DFT results

| Compound | Symmetry | Case | Functional | Remark | Result |
|---|---|---|---|---|---|
| iron (Fe) | No. 229 | Cr solute substituting for Fe at the edge dislocation with Burgers vector 1/2⟨111⟩, 1/2⟨111⟩(110) slip system, dislocation line along ⟨112⟩, one defect every 7.0 Å along the dislocation | RPBE | functionals differ widely in iron | Hirshfeld magnetic moment of Cr at the dislocation core 2.68 Bohr magnetons |
| single Cr atom on freestanding 1T-HfS2 monolayer with one S vacancy in the top S layer | - | at the first-order saddle point of the penetration path | r2SCAN+rVV10 | the spin state depends on the k-mesh | Hirshfeld moment on Cr 4.24 Bohr magnetons; total spin moment M_tot 6 Bohr magnetons |